Calculated properties

Within DD-r²SCAN, Cr on Hf's site in monoclinic HfO2 in P21/c (net spin 1 μB at charge +1 and 2 μB at charge 0) (remark: from an extrapolated curve; such values missed their lab check) is found to have a relaxation energy (charge +1, from the geometry of charge 0) of 1.08 eV and a Huang Rhys factor (charge +1, from the geometry of charge 0) of 31. Within r2SCAN meta-GGA, Te at a substitutional site (TeSi) in Si (total magnetic moment 1 μB for q = +1 and 0 μB for q = 0) (remark: such values missed their lab check) is found to have a relaxation energy (charge +1, from the geometry of charge 0) of 0.01 eV, a Huang Rhys factor (charge +1, from the geometry of charge 0) of 0.34, an effective phonon energy (charge +1, along the +1/0 configuration coordinate) of 36 meV, a relaxation energy (charge 0, from the geometry of charge +1) of 0.01 eV, a Huang Rhys factor (charge 0, from the geometry of charge +1) of 0.33 and an effective phonon energy (charge 0, along the +1/0 configuration coordinate) of 35 meV. Within DD-r²SCAN, Ir in an interstitial position (Irᵢ) in β-Si₃N₄ in P6₃/m (total magnetic moment 1 μB for q = 0 and 0 μB for q = -1) (remark: such values missed their lab check) is found to have a relaxation energy (charge 0, from the geometry of charge -1) of 1.63 eV, a Huang Rhys factor (charge 0, from the geometry of charge -1) of 74, an effective phonon energy (charge 0, along the 0/-1 configuration coordinate) of 20 meV, a relaxation energy (charge -1, from the geometry of charge 0) of 1.44 eV, a Huang Rhys factor (charge -1, from the geometry of charge 0) of 58 and an effective phonon energy (charge -1, along the 0/-1 configuration coordinate) of 22 meV. Within r2SCAN meta-GGA, a Cr dopant on an In site (CrIn) in cubic In₂O₃ (indium site having 6 oxygen neighbours, mean distance 2.19 Å, excess of spin-up over spin-down worth 2 μB at charge +1 and 3 μB at charge 0, charge 0 relaxed to a metastable form) (remark: such values missed their lab check) is found to have a relaxation energy (charge +1, from the geometry of charge 0) of 0.84 eV, a Huang Rhys factor (charge +1, from the geometry of charge 0) of 17, an effective phonon energy (charge +1, along the +1/0 configuration coordinate) of 43 meV and an effective phonon energy (charge 0, along the +1/0 configuration coordinate) of 42 meV. Interstitial Ir in α-quartz SiO2 in P3221 (net spin 0 μB at charge -1 and 1 μB at charge -2, in a metastable form at charge -2) was studied in HISS (remark: from an extrapolated curve; such values missed their lab check), where its relaxation energy (charge -2, from the geometry of charge -1) equals 3.01 eV. Within HISS, a vacancy on the Si sublattice (VSi) in zinc-blende Si₀.₅Ge₀.₅ (chemically ordered alloy, total spin moment of 2 μ_B in the 0 charge state and 3 μ_B in the -1 charge state, with the 0 state in a metastable geometry) (remark: the spin is unsure; such values missed their lab check) is found to have a relaxation energy (charge 0, from the geometry of charge -1) of 0.12 eV, a Huang Rhys factor (charge 0, from the geometry of charge -1) of 8.3, an effective phonon energy (charge 0, along the 0/-1 configuration coordinate) of 15 meV, a relaxation energy (charge -1, from the geometry of charge 0) of 0.13 eV, a Huang Rhys factor (charge -1, from the geometry of charge 0) of 8.5 and an effective phonon energy (charge -1, along the 0/-1 configuration coordinate) of 15 meV. Si on N's site in wurtzite GaN in P63mc (net spin 1 μB at charge +2 and 2 μB at charge +1, in a metastable form at charge +2) was studied in HISS (remark: one charge is never the lowest (negative U); the same atoms are lower as another defect; such values missed their lab check), where its relaxation energy (charge +2, from the geometry of charge +1) equals 0.50 eV, its Huang Rhys factor (charge +2, from the geometry of charge +1) equals 13, its effective phonon energy (charge +2, along the +2/+1 configuration coordinate) equals 31 meV, its relaxation energy (charge +1, from the geometry of charge +2) equals 0.63 eV, its Huang Rhys factor (charge +1, from the geometry of charge +2) equals 15 and its effective phonon energy (charge +1, along the +2/+1 configuration coordinate) equals 38 meV. Within r2SCAN meta-GGA, a vacancy of O in β-Ga2O3 in C2/m (on the O site with 3 Ga neighbours at a mean 1.87 Å, net spin 1 μB at charge +1 and 0 μB at charge 0, in a metastable form at charge +1) (remark: one charge is never the lowest (negative U); such values missed their lab check) is found to have a relaxation energy (charge +1, from the geometry of charge 0) of 1.08 eV, a Huang Rhys factor (charge +1, from the geometry of charge 0) of 37, an effective phonon energy (charge +1, along the +1/0 configuration coordinate) of 24 meV, a relaxation energy (charge 0, from the geometry of charge +1) of 1.27 eV, a Huang Rhys factor (charge 0, from the geometry of charge +1) of 36 and an effective phonon energy (charge 0, along the +1/0 configuration coordinate) of 30 meV. A defect pair of Ge at a substitutional site and a C vacancy (GeC–VC) in cubic diamond (C) (total magnetic moment 1 μB for q = +1 and 2 μB for q = 0) was studied in HSE06 hybrid DFT (remark: such values missed their lab check), where its relaxation energy (charge +1, from the geometry of charge 0) equals 0.06 eV, its Huang Rhys factor (charge +1, from the geometry of charge 0) equals 0.56, its effective phonon energy (charge +1, along the +1/0 configuration coordinate) equals 114 meV, its relaxation energy (charge 0, from the geometry of charge +1) equals 0.07 eV, its Huang Rhys factor (charge 0, from the geometry of charge +1) equals 0.56 and its effective phonon energy (charge 0, along the +1/0 configuration coordinate) equals 118 meV. Within DD-r²SCAN, a W dopant on an In site (WIn) in ZnGaInO₄ in P2/m (cation-ordered structure, In site coordinated by 6 O, average distance 2.19 Å, total magnetic moment 1 μB for q = +2 and 2 μB for q = +1) (remark: such values missed their lab check) is found to have a relaxation energy (charge +2, from the geometry of charge +1) of 1.00 eV, a Huang Rhys factor (charge +2, from the geometry of charge +1) of 21, an effective phonon energy (charge +2, along the +2/+1 configuration coordinate) of 44 meV, a relaxation energy (charge +1, from the geometry of charge +2) of 1.03 eV, a Huang Rhys factor (charge +1, from the geometry of charge +2) of 22 and an effective phonon energy (charge +1, along the +2/+1 configuration coordinate) of 43 meV. A Hg dopant on a Si site (HgSi) in 4H-SiC (at a hexagonal (h) Si lattice site, total spin moment 3 μB in the +1 charge state and 2 μB in the 0 charge state) was studied in r2SCAN meta-GGA (remark: such values missed their lab check), where its relaxation energy (charge +1, from the geometry of charge 0) equals 0.23 eV, its Huang Rhys factor (charge +1, from the geometry of charge 0) equals 4.8, its effective phonon energy (charge +1, along the +1/0 configuration coordinate) equals 35 meV, its relaxation energy (charge 0, from the geometry of charge +1) equals 0.25 eV, its Huang Rhys factor (charge 0, from the geometry of charge +1) equals 4.9 and its effective phonon energy (charge 0, along the +1/0 configuration coordinate) equals 38 meV. Within r2SCAN meta-GGA, a vacancy on the Al sublattice (VAl) in AlN (total magnetic moment 2 μB for q = +1 and 3 μB for q = 0) (remark: may be a broken-symmetry spin state; such values missed their lab check) is found to have a relaxation energy (charge +1, from the geometry of charge 0) of 0.39 eV, a Huang Rhys factor (charge +1, from the geometry of charge 0) of 5.6, an effective phonon energy (charge +1, along the +1/0 configuration coordinate) of 51 meV, a relaxation energy (charge 0, from the geometry of charge +1) of 0.40 eV, a Huang Rhys factor (charge 0, from the geometry of charge +1) of 5.7 and an effective phonon energy (charge 0, along the +1/0 configuration coordinate) of 52 meV. Within HSE06 hybrid DFT, a Mn dopant on a Zn site (MnZn) in ZnO (total magnetic moment 4 μB for q = +1 and 5 μB for q = 0) (remark: such values missed their lab check) is found to have a relaxation energy (charge +1, from the geometry of charge 0) of 1.06 eV, a Huang Rhys factor (charge +1, from the geometry of charge 0) of 22, an effective phonon energy (charge +1, along the +1/0 configuration coordinate) of 44 meV, a relaxation energy (charge 0, from the geometry of charge +1) of 1.24 eV, a Huang Rhys factor (charge 0, from the geometry of charge +1) of 28 and an effective phonon energy (charge 0, along the +1/0 configuration coordinate) of 41 meV.